Computed values

When the calcium molybdenum oxide Ca7Mo4O19 in C2/m is calculated with DFT (r2SCAN), the volume is 12.0 Å³ per atom.